First-principles data

We ran LDA (rigid bands) on F|Si3|H at +1.5% strain with 10×10¹² electrons per cm² and found that its applied gate voltage is -0.549 V and its SiO₂-equivalent thickness of the total gate capacitance is 1.87 nm.
We ran r²SCAN on H|Si2|F with 14×10¹² holes per cm² and found that its applied gate voltage is -1.34 V and its SiO₂-equivalent thickness of the total gate capacitance is 1.74 nm.